Calculations on cesium tetrafluoroaurate(III) (CsAuF4) (Immm, orthorhombic) with BEEF-vdW yield a computed band gap of 2.4 eV. Calculations on Ag1 Au2 Zn1 (C2/m, monoclinic) with r²SCAN+rVV10 (remark: doubtful: it includes the strain energy of another functional's geometry) yield a formation energy of -0.1 eV per atom. Calculations on As1 Ca4 Cl1 S1 Se1 (I-4m2, tetragonal) with r²SCAN+D3(BJ) yield a volume of 25 Å³ per atom. With SevenNet-0 (machine-learned potential), we obtain for RuCu2Al (F-43m) a shear modulus (Hill average) of 32.79 GPa, a Young's modulus (Hill average) of 92.33 GPa, an elastic constant C11 of 185.4 GPa, an elastic constant C12 of 157.7 GPa, an elastic constant C44 of 57.69 GPa and a Poisson's ratio (Hill average) of 0.408. Calculations on Sr2AgCu (R3m) with PBEsol yield a lowest optical phonon at the zone centre (negative if imaginary) of 72.56 cm⁻¹, a resistivity from phonons at 300 K (in the basal plane) of 12.34 μΩ cm, a resistivity from phonons at 300 K (along c) of 12.87 μΩ cm, an electron-phonon coupling constant λ of 0.164 and an electrons' mean free path at 300 K of 16.61 nm. With LDA, we obtain for Al2 La1 Mg1 Pt2 (P-3m1, trigonal) a formation energy of -0.9 eV per atom. With PBEsol, we obtain for hexagonal CoNiP a density of states within about 0.2 eV of the Fermi level of 0.674 states/eV per atom. With HISS, we obtain for Al2 N4 Sn1 Zn1 (I-4, tetragonal) a computed smallest direct gap of 3.863 eV. Calculations on Mg1 N1 Sc1 V2 (P4/mmm, tetragonal) with optB88-vdW yield a density of states within about 0.2 eV of the Fermi level of 0.839 states/eV per atom. With PET-OMat-S+D3(BJ) (machine-learned potential), we obtain for Ga4BAs5 (I-4m2) an elastic constant C44 of 54.24 GPa, a Poisson's ratio (Hill average) of 0.254, a Vickers hardness (empirical estimate) of 6.770 GPa, a longitudinal speed of sound in a polycrystal of 5.076 km/s, a transverse speed of sound in a polycrystal of 2.913 km/s and an elastic Debye temperature of 349.9 K. Calculations on Ge2 Hf6 Ni1 (P-62m, hexagonal) with HSE12s yield a density of states within about 0.2 eV of the Fermi level of 0.595 states/eV per atom. With LDA, we obtain for zirconium(II) oxide (ZrO) (Fm-3m, cubic) (on the lattice of ZrC) (remark: without LO-TO splitting) a highest zone-center phonon frequency of 325 cm⁻¹.